Calculated properties

formula & space group & theory & remark & formation energy [eV per atom] \\
\hline
Sc3InO & Pm-3m & hybrid DFT (HSE06) & - & -1.53 \\
CuSbF6 & #225 & DFT (PBEsol) & - & -2.02 \\
RaSrCaFeO6 & #216 & hybrid DFT (HSE06) & doubtful: it includes the strain energy of another functional's geometry & -1.99 \\
Na2LiSbTe4 & #82 & hybrid DFT (HSE06) & doubtful: it includes the strain energy of another functional's geometry & -0.60 \\